## the gas-phase protolysis GeH3OCH3 + CH3OH → GeH2(OCH3)2 + H2
transition-state theory with Eckart tunneling on PW6B95-D3(BJ)//ωB97X-D3(BJ) results
remark: the same calculation in ωB97M-V missed its lab check on rates
log10 k_HPL at 100 °C (k in cm³/molecule/s): -34.0
log10 k_HPL at 200 °C (k in cm³/molecule/s): -29.9
log10 k_HPL at 300 °C (k in cm³/molecule/s): -27.2
log10 k_HPL at 400 °C (k in cm³/molecule/s): -25.3

## metathesis reaction RuOF4 + Al(CH3)2Cl → RuOClF3 + Al(CH3)2F in the gas phase
transition-state theory with Eckart tunneling on PW6B95-D3(BJ)//ωB97X-D3(BJ) results
remark: not checked against measurements; overstated, as the saddle lies below the reactants
log10 k_HPL at 100 °C (k in cm³/molecule/s): -9.8
log10 k_HPL at 200 °C (k in cm³/molecule/s): -10.6
log10 k_HPL at 300 °C (k in cm³/molecule/s): -11.2
log10 k_HPL at 400 °C (k in cm³/molecule/s): -11.7

## gas-phase ligand exchange Ir(Me-amd)(CO)2 + Si2H6 → IrH(CO)2 + CH3NC(CH3)N(CH3)SiH2SiH3, Me-amd: N,N'-dimethylacetamidinate
transition-state theory with Eckart tunneling on r²SCAN-D4//ωB97X-D3(BJ) results
remark: not checked against measurements
log10 k_HPL at 100 °C (k in cm³/molecule/s): -26.0
log10 k_HPL at 200 °C (k in cm³/molecule/s): -22.2
log10 k_HPL at 300 °C (k in cm³/molecule/s): -20.3
log10 k_HPL at 400 °C (k in cm³/molecule/s): -19.5

## the gas-phase abstraction Sb(N(CH3)2)3 + NH2 → Sb(CH3NCH2)(N(CH3)2)2 + NH3
transition-state theory with Eckart tunneling on PBE0-D3(BJ)//ωB97X-D3(BJ) results
log10 k_HPL at 100 °C (k in cm³/molecule/s): -12.6
log10 k_HPL at 200 °C (k in cm³/molecule/s): -12.7
log10 k_HPL at 300 °C (k in cm³/molecule/s): -12.7
log10 k_HPL at 400 °C (k in cm³/molecule/s): -12.7

## silyl-transfer reaction VOCl3 + SiH2Cl2 → VO(SiHCl2)Cl2 + HCl in the gas phase
transition-state theory with Eckart tunneling on PBE0-D3(BJ)//ωB97X-D3(BJ) results
remark: not checked against measurements
log10 k_HPL at 100 °C (k in cm³/molecule/s): -34.5
log10 k_HPL at 200 °C (k in cm³/molecule/s): -30.2
log10 k_HPL at 300 °C (k in cm³/molecule/s): -27.4
log10 k_HPL at 400 °C (k in cm³/molecule/s): -25.4

## homogeneous gas-phase protolytic reaction between Ir(OH)3F3 and H2O producing Ir(OH)4F2 and HF
transition-state theory with Eckart tunneling on PW6B95-D3(BJ)//ωB97X-D3(BJ) results
remark: the same calculation in ωB97M-V missed its lab check on rates; strong spin-orbit coupling is left out
log10 k_HPL at 100 °C (k in cm³/molecule/s): -33.3
log10 k_HPL at 200 °C (k in cm³/molecule/s): -29.0
log10 k_HPL at 300 °C (k in cm³/molecule/s): -26.2
log10 k_HPL at 400 °C (k in cm³/molecule/s): -24.2

## gas-phase protolysis Rh(EtCp)(cod) + HI → Rh(cod)I + EtCpH, EtCpH: 1-ethylcyclopentadiene, cod: 1,5-cyclooctadiene
transition-state theory with Eckart tunneling on PBE0-D3(BJ)//ωB97X-D3(BJ) results
remark: the same calculation in ωB97M-V missed its lab check on rates
log10 k_HPL at 100 °C (k in cm³/molecule/s): -17.3
log10 k_HPL at 200 °C (k in cm³/molecule/s): -16.5
log10 k_HPL at 300 °C (k in cm³/molecule/s): -16.0
log10 k_HPL at 400 °C (k in cm³/molecule/s): -15.6

## gas-phase reaction Si(CH3)2(N(CH3)2)(NH2) + NH3 → Si(CH3)(N(CH3)2)(NH2)2 + CH4
transition-state theory with Eckart tunneling on PW6B95-D3(BJ)//ωB97X-D3(BJ) results
remark: the same calculation in ωB97M-V missed its lab check on rates
log10 k_HPL at 100 °C (k in cm³/molecule/s): -41.9
log10 k_HPL at 200 °C (k in cm³/molecule/s): -36.1
log10 k_HPL at 300 °C (k in cm³/molecule/s): -32.3
log10 k_HPL at 400 °C (k in cm³/molecule/s): -29.5

## metathesis reaction WOF4 + SiCl(CH3)3 → WOClF3 + SiF(CH3)3 in the gas phase
transition-state theory with Eckart tunneling on PW6B95-D3(BJ)//ωB97X-D3(BJ) results
remark: not checked against measurements
log10 k_HPL at 100 °C (k in cm³/molecule/s): -23.1
log10 k_HPL at 200 °C (k in cm³/molecule/s): -21.4
log10 k_HPL at 300 °C (k in cm³/molecule/s): -20.3
log10 k_HPL at 400 °C (k in cm³/molecule/s): -19.5

## homogeneous gas-phase protolytic reaction between Mo(CH3O)2F4 and CH3OH producing Mo(CH3O)3F3 and HF
transition-state theory with Eckart tunneling on r²SCAN-D4//ωB97X-D3(BJ) results
remark: the same calculation in ωB97M-V missed its lab check on rates
log10 k_HPL at 100 °C (k in cm³/molecule/s): -19.7
log10 k_HPL at 200 °C (k in cm³/molecule/s): -18.7
log10 k_HPL at 300 °C (k in cm³/molecule/s): -18.1
log10 k_HPL at 400 °C (k in cm³/molecule/s): -17.6

## gas-phase ligand exchange Ti(N(CH3)2)3Cp + SiH2Cl2 → Ti(N(CH3)2)2CpCl + SiH2ClN(CH3)2
transition-state theory with Eckart tunneling on PBE0-D3(BJ)//ωB97X-D3(BJ) results
remark: not checked against measurements
log10 k_HPL at 100 °C (k in cm³/molecule/s): -21.3
log10 k_HPL at 200 °C (k in cm³/molecule/s): -20.5
log10 k_HPL at 300 °C (k in cm³/molecule/s): -20.0
log10 k_HPL at 400 °C (k in cm³/molecule/s): -19.6

## gas-phase addition MoO2Cl2 + SiH3N(CH3)2 → MoO(N(CH3)2)(SiH3O)Cl2
transition-state theory with Eckart tunneling on ωB97M-V//ωB97X-D3(BJ) results
remark: not checked against measurements; may be far slower at low pressure
log10 k_HPL at 100 °C (k in cm³/molecule/s): -19.0
log10 k_HPL at 200 °C (k in cm³/molecule/s): -18.5
log10 k_HPL at 300 °C (k in cm³/molecule/s): -18.1
log10 k_HPL at 400 °C (k in cm³/molecule/s): -17.8